Simulation summary

When Ba2BiS6Sb (C2/m) is calculated with PBE, the average DOS within approximately ±0.4 eV of the Fermi level is 0.251 states/eV per atom.
When a sheet of Hf2ZrS4Te2 is calculated with HSE06@PBE, the calculated widest band gap in the vicinity of the Fermi level is 1.380 eV and the calculated energy gap between occupied and unoccupied states is 1.380 eV.
We ran WC on CaCu5-type LaNi5 and found that its average DOS within approximately ±0.4 eV of the Fermi level is 1.128 states/eV per atom, its spin polarisation of the electronic states near the Fermi level is -31.76 % and its max. atomic spin moment ms is 0.357 Bohr magnetons.
We ran PBEsol on a C substitutional on N (next to 4 Ga) in GaInN2 (P3m1) (under +2.4% of biaxial strain in the (0001) plane (on the ordered crystal's own axes), 6.25% C) (remark: doubtful) and found that its net magnetic moment of the simulation cell (spin only) is 0.242 Bohr magnetons and its max. atomic spin moment ms is 0.038 Bohr magnetons.
When the (110) Pb3Se2Te surface (I4/mmm) (9.3 Å film) is calculated with PBEsol, the mean nearest-neighbour distance is 3.014 Å, the film thickness measured between the outermost atomic centers is 6.436 Å and the minimum interatomic distance is 2.929 Å.
We ran r2SCAN on the (010) GeSiTi2 surface (C2/m) (3.7 Å film) and found that its workfunction is 3.9 eV.
We ran PBEsol on Au3CuSn4 (P-3m1) and found that its average DOS within approximately ±0.4 eV of the Fermi level is 0.367 states/eV per atom.
We ran r2SCAN on the (110) AsLiSe2 surface (C2/m) (5.4 Å film) and found that its specific surface energy is 0.1 J m⁻².
When a neutral Si vacancy (site 3 of 5) in Co2Ni2Si7Ge (Fmm2) (24-atom cell, from the pure elements) is calculated with PBEsol (remark: doubtful: it includes the strain energy of another functional's geometry), the formation enthalpy is 2.5 eV.
We ran r2SCAN on Bi3Li4Mg (I4/mmm) (remark: doubtful) and found that its average DOS within approximately ±0.4 eV of the Fermi level is 0.364 states/eV per atom.
When a neutral missing S atom in B1 PbS (32-atom cell) is calculated with PBE, the average outward movement of the atoms coordinating the defect site is -0.054 Å and the maximum host-atom displacement is 0.054 Å.
We ran r2SCAN on the (11-20) C2LiMo surface (R-3m) (4.6 Å film) and found that its mean nearest-neighbour distance is 2.040 Å, its film thickness measured between the outermost atomic centers is 3.293 Å and its minimum interatomic distance is 1.949 Å.